Simulation summary

Calculations on half-Heusler TiNiSi (-3.6% biaxial strain in (110), no Poisson relaxation) with GW (G0W0 from PBE) yield a theoretical smallest valence-to-conduction band gap at the same k-point of 1.921 eV.

Calculations on Hg3SSeTe (space group P3m1) (biaxially strained by -0.8% in the (0001) plane) with PBE0 (remark: doubtful: the k-mesh, or the interpolation on it, may be too coarse) yield a theoretical smallest valence-to-conduction band gap at the same k-point of 0.675 eV.